Calculated properties

monoclinic BaHg2Si2Se7 (Pc) | PET-MAD-S 1.6 (machine-learned potential) | E_f: -0.7 eV atom⁻¹
monoclinic Co3Ni2Si10 (C2/m) | MACE-MPA-0 (machine-learned potential) | E_f: -0.5 eV atom⁻¹
MoSn2Te6 (C2/m) | r2SCAN+rVV10 (remark: doubtful: it includes the strain energy of another functional's geometry) | E_f: -0.1 eV atom⁻¹
MgZnSe2 (Imma) | LDA | E_f: -0.8 eV atom⁻¹
AuAg2CuIn (R3m) | r²SCAN | E_f: 0.1 eV atom⁻¹
Tl2MnCrF7 (Imma) | PBE+U | E_f: -2.7 eV atom⁻¹
tetragonal CoSbO3 (P4mm) | LDA (remark: doubtful: it includes the strain energy of another functional's geometry) | E_f: -1.3 eV atom⁻¹
trigonal HfTa3C2N2 (P3m1) | GGA-PBEsol (remark: doubtful: it includes the strain energy of another functional's geometry) | E_f: -0.7 eV atom⁻¹
orthorhombic Hf3Ti3PtAl2 (Amm2) | rSCAN (remark: doubtful: it includes the strain energy of another functional's geometry) | E_f: -0.5 eV atom⁻¹
rhombohedral WNbSi2 (R-3m) | revTPSS (remark: doubtful: it includes the strain energy of another functional's geometry) | E_f: 0.1 eV atom⁻¹
alpha-cristobalite silica (P4_12_12) | PBEsol+D3(BJ) (remark: doubtful: it includes the strain energy of another functional's geometry) | E_f: -2.9 eV atom⁻¹ [measured: formation enthalpy -3.13 eV/atom (α-cristobalite, 298 K)]
monoclinic TiMoS3 (P2_1/m) | GGA-PBEsol | E_f: -1.2 eV atom⁻¹
HfV3O8 (Cmmm) | GGA-PBE | E_f: -2.6 eV atom⁻¹
tetragonal Sr3ZrRuO7 (I4mm) | SevenNet-0 (machine-learned potential) | E_f: -2.5 eV atom⁻¹
tetragonal Fe2Pt3Mn3 (P4mm) | MACE-MPA-0 (machine-learned potential) | E_f: -0.1 eV atom⁻¹
monoclinic TaW5N6 (C2/m) | GGA-PBEsol (remark: doubtful: it includes the strain energy of another functional's geometry) | E_f: -0.6 eV atom⁻¹
monoclinic Ta2O5 (tantalum pentoxide) (Cm) | LAK (remark: doubtful: it includes the strain energy of another functional's geometry) | E_f: -3.1 eV atom⁻¹ [measured: Ta2O5 (β): formation enthalpy -489 kcal/mol (powder, 298.15 K, combustion bomb calorimetry)]
tetragonal NaSbO3 (sodium antimonate) (P4/mbm) | vdW-DF2 (remark: doubtful: it includes the strain energy of another functional's geometry) | E_f: -1.3 eV atom⁻¹
tetragonal Sr2ZrPbO6 (P4/mmm) | revPBE (remark: doubtful: it includes the strain energy of another functional's geometry) | E_f: -2.3 eV atom⁻¹
monoclinic V3MoSe6Te2 (Pm) | rev-vdW-DF2 | E_f: -0.6 eV atom⁻¹
rhombohedral Li2NbSbO6 (R3), R3-ordered, unlike-pair fraction 77% | r²SCAN (remark: doubtful: it includes the strain energy of another functional's geometry) | E_f: -2.3 eV atom⁻¹
monoclinic CuSnZn2O4 (C2/m) | GGA-PBE | E_f: -1.1 eV atom⁻¹
tetragonal Ta3GeO8 (I-42m) | MACE-MPA-0 (machine-learned potential) | E_f: -2.5 eV atom⁻¹
TaSi2 (P6/mmm) | GGA-PBE (remark: doubtful: it includes the strain energy of another functional's geometry) | E_f: 0.0 eV atom⁻¹ [measured: TaSi2 (hexagonal, P6222): formation enthalpy -119.3 kJ/mol]